At the r²SCAN+rVV10 level, the reaction AlEt3 → AlEt2* + Et* (AlEt3 = triethylaluminium) at a full inhibitor layer of aniline (bound by aniline → C6H6N* + ½ H2; 2.0 per nm²) on W(110) (clean surface) (supercell area of 1.48 nm²) shows an atoms-in-molecules (AIM) charge of the reacting W atom at the transition state of 0.15 e, an atoms-in-molecules (AIM) charge of the reacting Al atom at the transition state of 2.38 e and an atoms-in-molecules (AIM) charge of the reacting C atom at the transition state of -0.69 e.